compound & space group & case & functional & quadrupolar coupling constant χ of oxygen-17 [MHz] & spin density integrated over the atom's Voronoi cell [electrons] \\
\hline
monoclinic HfO2 & P21/c & C on O's site next to Ca on Hf's site, charge -1, spin 1/2, on the O site with 3 Hf at a mean 2.08 Å, about C1 symmetry, nucleus: O with 1 C at 1.47 Å and 3 Hf at 2.19 to 2.23 Å, 1.47 Å from the atom with the most spin & r²SCAN on HSE06 geometries & -7.13 & 0.071 \\